First-principles data

According to PBEsol, tetragonal In2Cd in I4/mmm (on the lattice of Hg2Cd) has an average In-site bond length (10 nearest neighbors) of 3.091 Å.